Simulation summary

At the DFT (r2SCAN) level, the (211) surface plane of CsCl-type LaAg (Pm3̄m, No. 221) shows a surface energy of 0.9 J/m2.
At the r²SCAN+rVV10 level, the (102) surface plane of tetragonal Ag1 Cu1 Sn1 Te4 Zn1 (I4̄, No. 82) shows a surface energy of 0.5 J/m2.
At the DFT (r2SCAN) level, the (001) surface plane of orthorhombic Bi1 O5 Rb1 Sr2 (Immm, No. 71) shows a surface energy of 0.9 J/m2.
According to r²SCAN+rVV10, the (331) surface plane of cubic Mg1 Ni2 Sb1 (Fm3̄m, No. 225) (spin-unpolarized) (remark: perhaps lowered by a distortion) has a surface energy of 1.1 J/m2.
According to r²SCAN+rVV10, the (011̄5) surface plane of rhombohedral ordered Mg₀.₅Hg₀.₅Te₀.₅Se₀.₅ (R3m, No. 160) (remark: may be polar) has a surface energy of 0.5 J/m2.
At the DFT (r2SCAN) level, the (011) surface plane of orthorhombic In4 Li1 Sr1 (Immm, No. 71) shows a surface energy of 0.7 J/m2.
According to DFT (r2SCAN), the (001) surface plane of chalcopyrite ZnGeP₂ (I4̄2d, No. 122) has a surface energy of 1.0 J/m2.
According to DFT (r2SCAN), the (013) surface of Ni2Pd (Immm) has a surface energy of 1.7 J/m2.